Relaxed structures from a DFT study of interstitial O near the interface of amorphous SiO2 on amorphous InGaZnO4

They can include metastable forms and reference structures, such as a clean host or a free molecule. Learned potentials proposed many of the starting structures, and made any amorphous part.

A periodic cell (Ga20In20O151Si35Zn20, charge +1, net moment 1 μB), relaxed in r2SCAN:
246
Lattice="11 0 0 0 11 0 0 0 26.3236" pbc="T T T"
Si 9.327 10.105 0.093
O 4.748 10.309 0.075
O 7.634 9.991 0.172
O 9.778 0.578 0.419
O 6.731 1.915 0.415
O 1.567 7.502 0.501
Zn 8.846 2.169 0.588
O 4.649 3.773 0.577
Zn 0.463 5.821 0.551
Ga 6.288 0.176 0.717
O 2.167 2.524 0.72
O 2.091 10.436 0.801
In 5.416 5.826 0.913
O 9.559 6.054 0.983
O 6.652 7.501 1.146
O 10.018 9.073 1.168
In 8.646 7.607 1.883
Ga 0.944 8.769 1.867
Zn 3.017 3.906 1.951
In 1.908 1.03 2.183
O 9.066 3.263 2.163
O 1.092 4.771 2.164
O 6.071 10.825 2.487
O 4.31 5.45 2.666
Zn 4.633 9.417 2.664
Ga 10.719 3.648 2.817
O 2.738 8.495 2.816
O 10.995 7.521 3.066
O 0.753 10.284 3.136
O 6.029 2.887 3.167
O 0.477 2.061 3.317
O 3.525 10.974 3.306
Zn 7.882 2.504 3.444
O 3.171 2.587 3.443
Zn 3.698 7.039 3.731
O 8.187 8.586 3.663
Ga 5.559 4.555 3.763
Zn 7.425 10.325 3.841
O 7.019 5.679 3.872
Zn 0.85 5.955 3.852
In 5.044 1.252 3.989
Ga 2.273 9.875 4.133
O 8.58 0.86 4.22
O 5.161 8.278 4.24
O 10.398 4.574 4.452
In 10.668 0.646 4.638
Zn 6.857 7.456 4.847
In 9.998 8.22 4.767
O 2.442 6.194 4.935
Ga 2.58 2.261 5.167
In 8.437 4.974 5.273
O 6.193 10.956 5.269
O 1.778 0.613 5.393
O 4.781 4.637 5.436
O 7.326 3.191 5.581
O 2.684 9.068 5.699
O 8.628 6.975 5.814
O 10.571 9.888 5.758
O 4.287 1.953 5.924
Zn 5.06 9.388 5.942
O 0.24 7.047 6.091
Zn 10.892 3.682 6.24
In 7.929 1.24 6.333
O 10.139 1.896 6.293
O 1.878 3.614 6.268
Ga 3.168 5.021 6.27
Ga 1.95 7.57 6.489
Ga 5.653 3.535 6.688
O 6.207 7.985 6.908
O 9.474 4.794 7.211
In 2.013 10.54 7.242
O 3.174 6.477 7.418
Ga 10.014 6.659 7.452
O 8.132 10.526 7.506
O 6.145 1.901 7.625
Zn 10.018 9.876 7.624
O 4.267 10.2 7.564
Ga 4.519 1.024 7.681
O 6.558 4.922 7.664
O 3.997 3.971 7.911
Ga 7.507 8.823 7.919
Zn 5.334 6.632 8.094
O 2.756 1.324 8.226
O 9.228 8.152 8.224
O 1.593 8.656 8.155
Zn 10.412 1.706 8.311
O 0.331 0.018 8.442
O 8.516 2.239 8.403
Ga 8.053 4.058 8.411
Ga 2.411 3.095 8.489
O 0.37 6.175 8.739
O 0.582 3.282 8.826
Ga 6.877 1.561 9.376
In 2.226 7.065 9.404
O 4.342 7.655 9.502
O 6.857 9.066 9.643
O 5.063 0.766 9.673
Ga 10.77 4.736 9.67
In 4.793 9.642 9.704
Zn 4.912 4.143 9.784
O 8.919 4.927 9.826
O 6.751 3.356 10.027
Zn 0.931 9.739 9.998
O 3.221 3.126 10.278
O 5.947 5.797 10.445
O 3.164 5.745 10.722
O 2.878 10.177 10.72
O 7.609 0.674 10.803
O 10.319 10.439 10.832
In 8.357 9.749 10.935
In 3.237 1.188 10.976
Ga 7.53 5.144 11.043
O 9.103 7.533 10.964
O 1.356 8.101 11.156
Ga 4.625 6.729 11.326
O 0.439 4.98 11.378
O 9.678 2.495 11.477
Zn 2.284 4.242 11.552
O 8.321 6.861 11.809
Ga 10.615 0.948 11.857
O 1.31 1.681 11.946
In 7.676 2.353 12.032
O 4.75 8.474 12.058
O 5.598 2.359 12.357
In 0.399 6.839 12.509
Zn 10.385 3.874 12.624
O 7.565 4.38 12.688
In 2.731 9.057 12.706
O 7.602 9.4 12.879
O 3.539 0.94 13.103
O 4.563 5.653 13.107
O 9.883 0.037 13.391
O 2.406 4.181 13.498
O 2.258 6.901 13.496
Ga 5.746 9.117 13.545
Si 5.036 1.403 13.574
O 10.324 8.353 13.552
O 5.932 0.045 13.681
O 10.15 5.55 13.656
Zn 8.461 7.834 13.7
O 1.307 10.12 13.755
Si 3.136 5.599 13.948
Zn 7.893 0.036 14.025
In 1.883 2.055 13.995
In 5.862 4.115 13.959
O 10.809 2.671 14.109
Si 10.77 9.838 14.083
O 8.168 1.971 14.156
O 6.594 7.701 14.482
O 4.061 9.182 14.519
O 5.011 2.421 14.806
Si 9.468 2.494 15.012
Si 9.73 5.423 15.224
O 3.441 5.606 15.531
O 8.616 6.606 15.475
O 9.085 3.981 15.551
O 6.353 5.206 15.564
O 10.268 9.913 15.648
Si 6.952 6.651 15.686
O 2.08 1.998 15.971
O 0.033 5.66 16.125
Si 4.038 9.652 16.088
O 9.802 1.48 16.223
O 5.37 10.553 16.279
O 7.883 10.768 16.401
O 2.73 10.491 16.494
Si 9.508 10.945 16.639
Si 2.453 0.975 17.133
O 4.396 3.709 17.089
Si 3.572 5.074 17.062
O 6.617 7.311 17.111
O 4.211 8.419 17.105
Si 6.497 0.156 17.239
O 6.302 1.751 17.401
O 2.063 4.888 17.638
Si 0.561 5.482 17.639
Si 5.22 7.46 17.924
O 3.773 1.38 18.005
Si 4.952 2.488 17.961
O 4.399 6.08 18.03
O 1.245 0.889 18.202
O 9.912 10.7 18.167
O 0.565 6.976 18.27
O 10.553 4.526 18.476
O 6.493 10.479 18.706
Si 10.897 0.677 19.035
O 10.054 2.041 19.257
O 5.35 3.045 19.435
O 5.71 8.055 19.356
O 2.594 8.1 19.59
Si 10.321 3.55 19.749
Si 1.152 7.366 19.714
Si 5.862 9.591 19.902
O 4.334 9.967 20.308
O 3.114 3.98 20.419
O 0.244 0.013 20.452
O 0.16 8.378 20.492
O 1.343 6.007 20.554
O 0.644 3.495 20.663
Si 4.695 3.831 20.672
O 9.097 4.088 20.686
O 5.252 5.347 20.853
Si 3.325 8.827 20.85
Si 1.769 4.55 21.08
O 6.718 9.778 21.249
Si 0.598 9.709 21.324
O 4.044 7.661 21.735
O 2.172 9.584 21.692
O 4.947 3.009 22.039
Si 5.01 6.402 22.057
Si 8.815 3.959 22.275
O 6.476 6.957 22.406
O 7.531 3.03 22.541
O 1.923 4.696 22.677
O 10.825 9.806 22.717
O 8.89 8.039 22.842
Si 6.747 10.368 22.777
O 6.064 0.831 22.875
Si 6.099 2.429 23.005
O 10.158 3.422 22.996
O 8.537 5.408 23.012
O 8.328 10.607 23.094
Si 7.846 6.878 23.213
O 4.373 5.564 23.319
Si 9.428 9.474 23.407
O 6.078 9.366 23.833
Si 2.922 5.06 23.881
O 5.769 2.887 24.529
Si 10.572 3.445 24.567
O 2.362 6.352 24.704
O 0.741 2.359 24.817
O 2.976 3.706 24.788
O 7.569 6.921 24.824
O 9.695 9.426 24.992
O 2.994 0.93 25.128
O 2.844 9.096 25.061
O 10.907 4.939 25.158
O 9.136 3.182 25.318
Si 2.251 2.378 25.423
In 8.711 5.278 25.626
In 6.194 8.464 25.63
Si 2.762 7.582 25.684
Si 3.152 10.48 25.89
Si 5.951 3.228 26.096
O 4.316 7.288 26.164
O 6.884 4.564 26.318

A periodic cell (Ga20In20O151Si35Zn20, charge +1, net moment 1 μB), relaxed in r2SCAN:
246
Lattice="11 0 0 0 11 0 0 0 26.3236" pbc="T T T"
O 6.883 4.53 0.01
Si 9.315 10.071 0.126
O 4.716 10.265 0.146
O 7.621 9.959 0.187
O 6.714 1.878 0.405
O 9.761 0.535 0.499
O 1.544 7.454 0.532
Zn 8.829 2.134 0.6
O 4.641 3.741 0.577
Zn 0.454 5.765 0.577
Ga 6.277 0.144 0.735
O 2.148 2.493 0.737
O 2.05 10.402 0.82
In 5.416 5.788 0.932
O 9.551 5.996 1.018
O 6.658 7.459 1.175
O 9.995 9.018 1.191
In 8.647 7.546 1.937
Ga 0.903 8.719 1.894
Zn 3.013 3.863 1.96
In 1.875 0.995 2.196
O 9.053 3.199 2.197
O 1.067 4.721 2.203
O 6.073 10.794 2.507
Zn 4.609 9.379 2.637
O 4.304 5.397 2.679
O 2.68 8.447 2.832
Ga 10.693 3.601 2.862
O 10.934 7.481 3.114
O 6.019 2.842 3.169
O 0.719 10.245 3.161
O 3.501 10.919 3.302
O 0.472 2.023 3.38
O 3.164 2.532 3.441
Zn 7.865 2.432 3.464
Zn 3.66 6.987 3.72
O 8.164 8.523 3.731
Ga 5.55 4.504 3.783
O 7.016 5.625 3.924
Zn 0.81 5.909 3.873
Zn 7.379 10.259 3.9
In 5.026 1.201 3.98
Ga 2.251 9.827 4.144
O 5.131 8.221 4.197
O 8.565 0.79 4.266
O 10.357 4.517 4.503
In 10.655 0.571 4.66
In 9.959 8.18 4.835
O 2.411 6.153 4.939
Zn 6.807 7.385 4.874
Ga 2.574 2.215 5.164
O 6.115 10.883 5.283
O 1.786 0.558 5.402
In 8.385 4.902 5.362
O 4.771 4.6 5.45
O 7.278 3.115 5.592
O 2.703 9.003 5.704
O 10.724 9.8 5.814
O 4.291 1.922 5.918
O 8.624 6.91 5.912
Zn 4.953 9.296 5.914
O 0.203 7.01 6.137
O 1.869 3.556 6.266
Zn 10.88 3.59 6.261
Ga 3.154 4.981 6.275
In 7.898 1.208 6.366
O 10.126 1.789 6.35
Ga 1.916 7.528 6.504
Ga 5.621 3.475 6.717
O 6.131 7.878 6.872
O 8.22 10.305 7.167
In 2.022 10.489 7.244
O 9.45 4.652 7.262
O 3.014 6.382 7.45
Ga 10.009 6.472 7.452
Ga 4.516 0.957 7.643
Zn 10.064 9.967 7.622
O 4.261 10.14 7.578
O 6.151 1.787 7.651
O 6.593 4.869 7.656
Ga 7.363 8.842 7.813
O 4.01 3.91 7.896
O 2.761 1.267 8.18
O 1.607 8.647 8.19
Zn 5.618 6.553 8.329
Zn 10.379 1.72 8.379
O 8.844 7.697 8.394
O 0.361 0.061 8.538
O 8.485 2.144 8.47
Ga 2.416 3.033 8.462
Ga 7.961 3.974 8.586
O 0.588 3.251 8.787
O 0.331 6.143 8.776
O 9.636 8.707 9.135
In 2.276 6.945 9.398
Ga 6.779 1.443 9.484
O 4.353 7.62 9.477
O 6.807 9.28 9.505
O 5.014 0.717 9.74
Ga 10.778 4.66 9.696
Zn 4.854 4.119 9.826
In 4.721 9.609 9.751
O 6.633 3.286 9.936
O 8.936 4.856 9.917
Zn 0.927 9.623 9.955
O 3.168 3.039 10.245
O 6.274 6.106 10.4
O 3.476 5.561 10.577
In 8.453 9.599 10.799
O 2.83 10.139 10.757
O 7.729 0.709 10.906
O 10.437 10.435 10.898
In 3.189 1.14 11.007
O 1.387 8.016 11.069
Ga 7.927 5.854 11.175
O 0.562 5.002 11.332
Ga 4.773 6.739 11.303
O 9.829 2.592 11.399
Zn 2.378 4.253 11.533
O 8.976 7.278 11.658
Ga 10.669 1.005 11.844
In 7.793 2.725 11.796
O 1.349 1.719 11.997
O 4.763 8.513 12.021
In 0.147 6.923 12.344
O 5.754 2.501 12.353
O 7.61 4.682 12.573
Zn 10.63 3.874 12.654
In 2.702 8.961 12.731
O 7.584 9.46 12.709
O 3.646 1.1 13.089
O 4.577 5.746 13.067
O 9.924 0.07 13.332
O 2.197 6.898 13.381
Zn 7.935 0.229 13.493
Si 5.154 1.533 13.542
O 2.465 4.199 13.465
Zn 8.511 7.903 13.519
Ga 5.763 9.206 13.504
O 5.985 0.129 13.653
O 10.258 5.523 13.656
O 10.398 8.421 13.654
O 1.359 10.2 13.734
In 5.973 4.26 13.885
Si 3.126 5.657 13.897
In 1.957 2.083 14.028
O 8.236 2.092 13.958
O 10.866 2.663 14.142
Si 10.826 9.912 14.113
O 6.681 7.802 14.382
O 4.092 9.245 14.496
O 5.143 2.557 14.769
Si 9.46 2.544 14.961
Si 9.756 5.463 15.194
O 8.66 6.667 15.406
O 9.064 4.032 15.486
O 6.349 5.349 15.518
O 3.429 5.67 15.483
Si 7.01 6.773 15.621
O 10.327 10.061 15.655
O 2.135 2.085 15.998
O 0.026 5.667 16.149
Si 4.057 9.725 16.071
O 9.684 1.558 16.211
O 5.382 10.623 16.274
O 2.745 10.567 16.471
O 7.889 10.746 16.542
Si 9.485 0.013 16.657
Si 3.6 5.134 17.013
O 6.64 7.455 17.03
Si 2.488 1.04 17.148
O 4.417 3.761 17.054
O 4.201 8.487 17.087
Si 6.501 0.201 17.271
O 6.327 1.807 17.391
O 2.102 4.957 17.625
Si 0.58 5.5 17.648
Si 4.982 2.552 17.942
Si 5.248 7.534 17.871
O 3.811 1.436 18.012
O 4.459 6.135 17.959
O 1.286 0.97 18.22
O 9.977 10.749 18.161
O 0.552 6.986 18.297
O 10.604 4.521 18.496
O 6.403 10.575 18.762
Si 10.942 0.708 19.046
O 10.072 2.051 19.296
O 5.717 8.1 19.321
O 5.369 3.118 19.415
O 2.581 8.085 19.634
Si 1.128 7.371 19.744
Si 10.35 3.559 19.772
Si 5.83 9.618 19.925
O 3.129 4.039 20.423
O 4.303 9.956 20.365
O 0.31 0.025 20.452
O 0.137 8.393 20.513
O 1.3 6.015 20.598
O 0.668 3.489 20.696
Si 4.708 3.862 20.669
O 9.123 4.107 20.704
O 5.284 5.365 20.886
Si 3.307 8.805 20.899
Si 1.775 4.566 21.101
Si 0.592 9.719 21.342
O 6.691 9.761 21.279
O 4.042 7.644 21.776
O 2.152 9.545 21.754
O 4.949 3.007 22.021
Si 5.019 6.399 22.1
Si 8.82 3.95 22.285
O 7.531 3.021 22.533
O 6.477 6.966 22.463
O 1.938 4.69 22.699
O 10.789 9.849 22.716
Si 6.713 10.354 22.806
O 6.044 0.826 22.881
O 8.902 8.03 22.878
Si 6.094 2.424 22.994
O 10.153 3.399 23.014
O 8.538 5.392 23.042
O 8.29 10.588 23.143
Si 7.859 6.867 23.246
O 4.386 5.543 23.357
Si 9.417 9.478 23.432
Si 2.935 5.027 23.907
O 6.033 9.374 23.88
O 5.769 2.886 24.519
Si 10.566 3.408 24.583
O 0.734 2.319 24.831
O 2.974 3.659 24.797
O 2.37 6.303 24.753
O 7.586 6.908 24.859
O 9.709 9.433 25.015
O 2.829 9.054 25.099
O 2.989 0.889 25.158
O 10.903 4.899 25.182
O 9.131 3.143 25.336
Si 2.243 2.34 25.438
In 8.71 5.244 25.645
Si 2.752 7.541 25.727
In 6.195 8.429 25.654
Si 3.129 10.44 25.925
Si 5.943 3.2 26.092
O 4.308 7.265 26.216

A periodic cell (Ga20In20O151Si35Zn20, charge +2), relaxed in r2SCAN:
246
Lattice="11 0 0 0 11 0 0 0 26.3236" pbc="T T T"
Si 9.318 10.104 0.103
O 4.735 10.292 0.111
O 7.627 9.982 0.173
O 6.728 1.91 0.418
O 9.756 0.571 0.489
O 1.559 7.491 0.508
Zn 8.836 2.174 0.61
O 4.652 3.768 0.582
Zn 0.455 5.811 0.558
Ga 6.286 0.171 0.719
O 2.175 2.515 0.731
O 2.074 10.416 0.815
In 5.408 5.818 0.902
O 9.544 6.044 0.985
O 6.613 7.514 1.165
O 10.006 9.06 1.174
In 8.612 7.598 1.863
Ga 0.945 8.766 1.854
Zn 3.029 3.892 1.955
In 1.92 1.022 2.188
O 9.068 3.256 2.192
O 1.092 4.76 2.173
O 6.086 10.817 2.495
Zn 4.655 9.398 2.644
O 4.322 5.439 2.675
Ga 10.725 3.642 2.84
O 2.772 8.478 2.811
O 0.026 7.517 3.071
O 6.028 2.875 3.172
O 0.764 10.262 3.154
O 0.48 2.047 3.317
O 3.54 10.958 3.313
Zn 7.88 2.515 3.476
O 3.172 2.57 3.454
Zn 3.713 7.021 3.732
O 8.186 8.569 3.663
Ga 5.573 4.548 3.769
Zn 0.866 5.942 3.842
Zn 7.452 10.319 3.828
O 7.032 5.668 3.909
In 5.056 1.236 3.996
Ga 2.297 9.842 4.12
O 8.588 0.86 4.232
O 5.174 8.265 4.26
O 10.408 4.567 4.479
In 10.685 0.633 4.632
In 10.006 8.204 4.752
O 2.45 6.182 4.945
Zn 6.874 7.445 4.865
Ga 2.59 2.242 5.178
In 8.441 4.958 5.327
O 6.231 10.931 5.272
O 1.775 0.597 5.414
O 4.795 4.61 5.444
O 7.34 3.169 5.572
O 2.669 9.053 5.702
O 8.642 6.968 5.825
O 10.456 9.902 5.759
O 4.291 1.912 5.935
Zn 5.088 9.371 5.947
O 0.237 7.065 6.104
In 7.952 1.227 6.336
O 10.165 1.89 6.296
O 1.897 3.594 6.289
Zn 10.906 3.697 6.269
Ga 3.188 5.002 6.279
Ga 1.959 7.541 6.472
Ga 5.669 3.512 6.701
O 6.24 7.973 6.922
In 2.066 10.53 7.246
O 9.48 4.789 7.264
O 3.162 6.461 7.422
Ga 10.015 6.66 7.465
O 6.182 1.865 7.601
Zn 10 9.895 7.63
O 4.29 10.17 7.557
O 8.089 10.58 7.646
Ga 4.558 0.99 7.697
O 6.579 4.907 7.671
O 4.034 3.955 7.915
Ga 7.51 8.825 7.956
Zn 5.394 6.58 8.115
O 9.243 8.175 8.222
O 1.606 8.675 8.181
O 2.795 1.301 8.277
Zn 10.448 1.729 8.302
O 0.337 0.023 8.433
O 8.57 2.228 8.4
Ga 2.449 3.092 8.491
Ga 8.014 4.026 8.522
O 0.374 6.188 8.745
O 0.614 3.288 8.823
Ga 6.965 1.416 9.327
In 2.253 7.043 9.39
O 4.386 7.611 9.487
O 5.136 0.694 9.664
Ga 10.765 4.74 9.659
O 6.891 8.993 9.697
Zn 4.99 4.058 9.829
In 4.826 9.592 9.757
O 8.909 4.959 9.878
O 6.777 3.216 9.96
Zn 0.974 9.707 9.952
O 3.261 3.119 10.283
O 5.979 5.734 10.483
O 3.173 5.736 10.709
O 2.901 10.164 10.701
O 7.716 0.623 10.824
O 10.388 10.433 10.794
In 3.234 1.169 10.935
In 8.446 9.646 10.941
O 1.393 8.127 11.12
Ga 7.647 5.443 11.155
O 9.405 7.592 11.17
Ga 4.639 6.694 11.332
O 9.729 2.519 11.449
O 0.446 4.978 11.359
Zn 2.286 4.244 11.536
Ga 10.637 0.951 11.837
O 1.325 1.69 11.916
In 7.695 2.446 11.909
O 8.372 6.991 11.951
O 4.761 8.466 12.04
O 5.638 2.399 12.346
In 0.275 6.913 12.412
Zn 10.445 3.883 12.632
O 7.577 4.428 12.66
In 2.723 9.018 12.718
O 7.625 9.418 12.893
O 3.563 0.972 13.056
O 4.534 5.672 13.102
O 9.905 0.035 13.35
O 2.195 6.896 13.434
Si 5.056 1.419 13.538
O 2.394 4.175 13.479
Ga 5.746 9.124 13.538
O 5.935 0.053 13.639
O 10.189 5.547 13.65
O 10.376 8.379 13.682
O 1.337 10.182 13.738
Zn 8.502 7.898 13.782
Zn 7.904 0.093 13.924
In 5.87 4.148 13.923
Si 3.086 5.614 13.928
In 1.899 2.049 13.969
O 8.175 2.005 14.078
O 10.809 2.658 14.096
Si 10.809 9.885 14.119
O 6.595 7.726 14.483
O 4.058 9.192 14.505
O 5.02 2.443 14.768
Si 9.445 2.519 14.984
Si 9.739 5.44 15.208
O 9.067 4.007 15.508
O 6.339 5.224 15.541
O 3.397 5.628 15.511
O 8.614 6.619 15.458
Si 6.948 6.664 15.681
O 10.312 10.02 15.671
O 2.102 2.007 15.945
O 0.02 5.668 16.136
Si 4.036 9.667 16.08
O 9.746 1.542 16.227
O 5.362 10.579 16.251
O 7.873 10.784 16.406
O 2.724 10.503 16.487
Si 9.486 0.004 16.655
Si 3.551 5.087 17.042
Si 2.446 0.987 17.127
O 4.386 3.724 17.056
O 6.614 7.311 17.109
O 4.216 8.436 17.092
Si 6.484 0.172 17.231
O 6.285 1.768 17.386
O 2.051 4.887 17.633
Si 0.552 5.493 17.649
Si 4.94 2.514 17.949
Si 5.213 7.468 17.919
O 3.758 1.406 17.997
O 4.384 6.092 18.007
O 1.215 0.93 18.165
O 9.885 10.748 18.182
O 0.572 6.987 18.275
O 10.542 4.546 18.49
O 6.461 10.495 18.697
Si 10.889 0.71 19.04
O 10.043 2.067 19.282
O 5.699 8.065 19.349
O 5.337 3.077 19.418
O 2.597 8.102 19.605
Si 1.149 7.379 19.723
Si 10.313 3.576 19.768
Si 5.85 9.601 19.9
O 4.325 9.975 20.318
O 0.281 0.036 20.439
O 3.109 4.008 20.417
O 0.156 8.401 20.487
O 1.326 6.024 20.575
O 0.64 3.509 20.675
Si 4.689 3.852 20.666
O 9.096 4.121 20.712
O 5.252 5.364 20.858
Si 3.323 8.832 20.867
Si 1.764 4.566 21.087
O 6.713 9.781 21.245
Si 0.6 9.728 21.32
O 2.168 9.584 21.71
O 4.05 7.672 21.753
O 4.944 3.021 22.029
Si 5.011 6.41 22.069
Si 8.812 3.967 22.297
O 6.481 6.957 22.425
O 7.525 3.042 22.553
O 1.923 4.691 22.686
O 10.807 9.839 22.701
Si 6.73 10.372 22.774
O 6.051 0.838 22.865
O 8.897 8.045 22.87
Si 6.089 2.435 22.997
O 10.151 3.414 23.014
O 8.539 5.408 23.068
O 8.307 10.609 23.109
Si 7.847 6.889 23.237
O 4.374 5.567 23.331
Si 9.425 9.493 23.41
O 6.051 9.379 23.835
Si 2.924 5.052 23.885
O 5.759 2.882 24.528
Si 10.575 3.427 24.579
O 2.351 6.336 24.716
O 0.744 2.344 24.833
O 2.978 3.696 24.794
O 7.564 6.94 24.85
O 9.715 9.469 24.995
O 2.995 0.916 25.148
O 2.835 9.086 25.071
O 10.903 4.925 25.173
O 9.143 3.164 25.342
Si 2.256 2.37 25.431
In 8.709 5.271 25.608
In 6.169 8.465 25.623
Si 2.753 7.569 25.686
Si 3.142 10.465 25.904
Si 5.949 3.222 26.092
O 4.307 7.279 26.164
O 6.886 4.558 26.317

A periodic cell (Ga20In20O151Si35Zn20, charge +2), relaxed in r2SCAN:
246
Lattice="11 0 0 0 11 0 0 0 26.3236" pbc="T T T"
O 6.853 4.562 0.034
Si 9.318 10.106 0.112
O 4.712 10.285 0.103
O 7.623 9.97 0.203
O 6.705 1.905 0.448
O 9.767 0.565 0.503
Zn 8.844 2.158 0.536
O 1.537 7.483 0.516
O 4.622 3.759 0.614
Zn 0.426 5.817 0.551
Ga 6.26 0.153 0.731
O 2.132 2.493 0.744
O 2.068 10.394 0.845
In 5.355 5.808 0.962
O 9.522 6.061 0.979
O 6.546 7.514 1.155
O 10.005 9.05 1.172
In 8.548 7.622 1.779
Ga 0.924 8.752 1.865
Zn 2.981 3.868 1.966
O 9.066 3.321 2.084
In 1.892 0.997 2.209
O 1.078 4.767 2.172
O 6.003 10.812 2.505
O 4.218 5.432 2.717
Zn 4.573 9.395 2.67
Ga 10.707 3.638 2.8
O 2.705 8.465 2.853
O 0.021 7.501 3.083
Zn 7.784 2.518 3.207
O 5.93 2.868 3.195
O 0.69 10.233 3.19
O 0.437 2.038 3.291
O 3.47 10.928 3.401
O 3.107 2.543 3.474
O 8.101 8.578 3.566
Ga 5.459 4.526 3.816
O 6.93 5.638 3.805
Zn 0.86 5.937 3.84
Zn 3.618 7.01 3.808
Zn 7.442 10.353 3.796
In 5.01 1.21 4.042
O 8.496 0.972 4.101
Ga 2.211 9.812 4.186
O 5.079 8.27 4.286
O 10.402 4.568 4.448
In 10.575 0.658 4.582
In 9.921 8.268 4.648
Zn 6.791 7.437 4.74
In 8.408 4.904 5.141
O 2.375 6.186 5.073
Ga 2.494 2.159 5.183
O 6.257 10.942 5.295
O 1.64 0.528 5.446
O 4.725 4.66 5.516
O 7.234 3.259 5.606
O 8.523 6.922 5.646
O 9.916 10.013 5.673
O 2.474 8.971 5.774
O 4.179 1.833 5.932
Zn 5.097 9.371 5.952
O 0.021 7.193 6.15
In 7.881 1.297 6.238
O 10.053 1.953 6.212
O 1.824 3.496 6.327
Zn 10.845 3.746 6.291
Ga 3.08 4.944 6.369
Ga 1.744 7.485 6.601
Ga 5.691 3.638 6.776
O 6.297 8.052 6.895
O 9.39 4.851 7.207
Ga 9.597 6.732 7.236
In 2.097 10.493 7.295
O 4.272 10.205 7.515
O 6.159 1.955 7.586
Zn 9.947 9.947 7.593
Ga 4.567 1.027 7.678
O 2.326 6.066 7.661
O 6.622 4.988 7.782
O 7.966 10.844 7.827
O 4.011 3.961 7.912
Ga 7.409 9.079 7.897
O 9.07 8.272 8.1
Zn 10.443 1.685 8.159
O 1.633 8.591 8.292
O 2.809 1.278 8.358
O 8.622 2.305 8.448
Zn 5.921 6.694 8.416
O 0.332 10.99 8.351
Ga 2.414 3.073 8.493
Ga 8.056 4.066 8.578
O 0.579 3.251 8.832
O 10.723 6.348 9.092
O 4.492 7.697 9.172
Ga 7.068 1.36 9.274
In 2.589 7.05 9.478
O 5.192 0.686 9.64
O 6.876 9.023 9.675
Zn 4.992 4.088 9.796
In 4.838 9.61 9.75
O 6.74 3.244 9.91
Zn 0.997 9.623 9.937
O 9.02 4.833 10.005
O 10.6 7.224 9.983
O 3.246 3.101 10.27
Ga 10.633 3.899 10.287
O 6.38 6.139 10.504
O 3.691 5.649 10.642
O 2.943 10.101 10.731
O 10.383 10.256 10.778
O 7.817 0.687 10.873
In 3.263 1.137 10.862
In 8.42 9.598 10.908
O 1.569 7.998 11.113
O 9.872 2.522 11.27
Ga 7.995 5.78 11.283
O 0.689 4.91 11.408
Zn 2.604 4.341 11.562
Ga 4.974 6.637 11.572
Ga 10.615 0.871 11.676
O 9.001 7.282 11.674
In 7.784 2.671 11.765
O 1.346 1.454 11.868
O 4.848 8.454 12.037
In 0.23 6.909 12.295
O 5.746 2.479 12.353
O 7.634 4.613 12.642
In 2.803 8.977 12.736
O 7.663 9.408 12.85
O 3.679 0.971 12.975
O 4.663 5.689 13.213
O 9.967 0.056 13.283
Zn 0.493 4.087 13.255
O 2.29 6.962 13.43
Si 5.148 1.471 13.505
O 2.453 4.312 13.499
O 6.004 0.078 13.613
Zn 7.956 0.205 13.617
Zn 8.575 7.854 13.609
O 10.481 8.398 13.61
Ga 5.818 9.169 13.556
O 10.361 5.591 13.694
O 1.383 10.211 13.803
O 8.262 2.09 13.909
In 1.832 1.366 13.966
In 6.048 4.1 14.003
Si 3.181 5.715 13.989
O 10.938 2.519 14.083
Si 10.807 9.894 14.094
O 6.65 7.701 14.404
O 4.111 9.224 14.505
O 5.134 2.416 14.79
Si 9.512 2.516 14.883
Si 9.802 5.477 15.212
O 9.169 4.011 15.416
O 8.678 6.657 15.394
O 6.429 5.247 15.592
O 3.441 5.73 15.571
O 10.273 10.02 15.62
Si 7.014 6.704 15.653
O 2.172 1.928 15.844
O 9.699 1.532 16.143
Si 4.072 9.673 16.099
O 0.061 5.67 16.175
O 5.374 10.605 16.273
O 2.739 10.476 16.508
O 7.869 10.764 16.497
Si 9.468 0.008 16.631
O 4.396 3.746 17.048
Si 2.483 0.992 17.106
Si 3.601 5.131 17.081
O 6.673 7.388 17.065
O 4.252 8.427 17.089
Si 6.489 0.2 17.266
O 6.309 1.802 17.402
O 2.101 4.945 17.678
Si 0.582 5.5 17.69
Si 4.956 2.538 17.945
Si 5.285 7.492 17.914
O 3.784 1.42 17.98
O 4.484 6.101 18.035
O 1.246 1 18.138
O 9.96 10.751 18.131
O 0.542 6.99 18.318
O 10.578 4.523 18.497
O 6.416 10.555 18.746
Si 10.932 0.718 19.011
O 10.051 2.051 19.276
O 5.752 8.09 19.346
O 5.325 3.101 19.423
O 2.571 8.082 19.641
Si 10.323 3.555 19.772
Si 1.116 7.376 19.768
Si 5.838 9.619 19.927
O 4.304 9.95 20.342
O 0.338 0.03 20.4
O 3.109 4.05 20.427
O 0.128 8.404 20.525
O 1.276 6.017 20.618
O 0.647 3.485 20.684
Si 4.685 3.867 20.68
O 9.092 4.107 20.695
O 5.273 5.367 20.891
Si 3.302 8.814 20.899
Si 1.75 4.561 21.108
Si 0.591 9.743 21.328
O 6.695 9.798 21.276
O 2.15 9.566 21.748
O 4.033 7.654 21.778
O 4.924 3.026 22.041
Si 5.005 6.405 22.102
Si 8.799 3.979 22.281
O 6.46 6.978 22.471
O 7.505 3.063 22.554
O 1.911 4.663 22.706
O 10.769 9.904 22.687
Si 6.702 10.389 22.802
O 6.028 0.856 22.889
O 8.884 8.07 22.875
Si 6.074 2.453 23.013
O 10.146 3.432 22.989
O 8.534 5.427 23.037
Si 7.848 6.901 23.247
O 8.274 10.628 23.151
O 4.358 5.554 23.356
Si 9.407 9.519 23.418
Si 2.906 5.038 23.905
O 6.01 9.399 23.857
O 5.751 2.896 24.549
Si 10.549 3.436 24.559
O 2.318 6.328 24.716
O 0.709 2.345 24.832
O 2.953 3.686 24.822
O 7.574 6.942 24.862
O 9.714 9.479 25
O 2.804 9.076 25.08
O 2.95 0.903 25.16
O 10.873 4.918 25.182
O 9.093 3.164 25.278
Si 2.216 2.359 25.443
In 8.677 5.253 25.628
In 6.122 8.445 25.618
Si 2.723 7.556 25.69
Si 3.117 10.454 25.913
Si 5.924 3.224 26.119
O 4.272 7.255 26.169
